Simulation summary

Q: What does SCAN+rVV10 give for orthorhombic In<sub>2</sub>RhY (Cmcm, no. 63)?
A: The electronic DOS in a window of about ±0.4 eV centered on the Fermi energy is 0.510 states/eV per atom.

Task: estimate the SCAN+rVV10 result for a sheet of PbAt2 (two layers, turned 180°, At over At).
Answer: calculated VBM–CBM gap 2.02 eV

Q: What does r2SCAN give for orthorhombic InNi<sub>2</sub>Cu<sub>2</sub>Y (Imm2, no. 44) ((1,1) superlattice)?
A: The ΔH<sub>f</sub> is -0.33 eV/atom.

Q: What does PBEsol+DMFT give for L12 TaRh3 (Pm-3m)?
A: The largest long-lived d-shell local moment in the paramagnetic state is 0.065 μ_B, the maximum instantaneous local moment of a d shell is 1.263 μ_B and the QP mass enhancement is 1.130.

Task: estimate the PET-OMat-S (machine-learned potential) result for monoclinic BiIn<sub>2</sub>Ni<sub>2</sub>Co<sub>2</sub>Sb (Pm, no. 6) ((1,1) superlattice).
Answer: B<sub>0</sub> 102 GPa

Task: estimate the HSE06+D3 result for a two-dimensional (2D) nanosheet of silicon phosphide (two monolayers stacked with a 180° twist, phosphorus above silicon).
Answer: ionisation energy 6.03 eV

Task: estimate the PBEsol result for MoCr2 (Fd-3m).
Answer: electronic DOS in a window of about ±0.4 eV centered on the Fermi energy 1.349 states/eV per atom

Q: What does LDA give for orthorhombic Hg<sub>2</sub>ZnTeSe<sub>2</sub> (Cmc2<sub>1</sub>, no. 36) (remark: doubtful: it includes the strain energy of another functional's geometry)?
A: The ΔH<sub>f</sub> is -0.29 eV/atom.

Task: estimate the PBEsol result for TiTa (Pmmn).
Answer: electronic DOS in a window of about ±0.4 eV centered on the Fermi energy 1.450 states/eV per atom

Task: estimate the PBEsol+DMFT result for CrRu3Zn2 (P4/mmm).
Answer: calculated VBM–CBM gap 0.00 eV

Q: What does PBEsol+D3(BJ) give for rhombohedral BiCsTe<sub>2</sub> (R3m, no. 160) (remark: doubtful: it includes the strain energy of another functional's geometry)?
A: The ΔH<sub>f</sub> is -0.65 eV/atom.

In the lab, AlV3 (Pm-3n) shows a band gap of 0 eV (A15, a metal, no gap).
Q: What does r2SCAN-L give for cubic AlV<sub>3</sub> (Pm-3n, no. 223)?
A: The calculated VBM–CBM gap is 0.00 eV.

Q: What does rSCAN give for HfSc2Cu (P4/mmm) (remark: doubtful: it includes the strain energy of another functional's geometry)?
A: The ΔH<sub>f</sub> is -0.10 eV/atom.

Q: What does PBEsol+DMFT give for cubic RhTa<sub>3</sub> (Pm-3n, no. 223)?
A: The largest long-lived d-shell local moment in the paramagnetic state is 0.000 μ_B, the maximum instantaneous local moment of a d shell is 1.295 μ_B and the QP mass enhancement is 1.024.

Q: What does LDA give for cubic SnIr<sub>3</sub> (Pm-3m, no. 221)?
A: The electronic DOS in a window of about ±0.4 eV centered on the Fermi energy is 1.041 states/eV per atom.

Task: estimate the HSE06 result for triclinic Sn<sub>2</sub>Mg<sub>2</sub>SbPAs<sub>2</sub> (P1, no. 1) ((1,1) superlattice).
Answer: ΔH<sub>f</sub> -0.33 eV/atom